Simulation summary

We ran r²SCAN+U on monoclinic BaLaYMnO₆ [P2₁, No. 4] and found that its maximum atomic magnetic moment μ_max is 2.61 Bohr magnetons, its magnetization is 0.00 T and its energy by which FM order is favored over the best competing order is -4.1 meV per magnetic atom.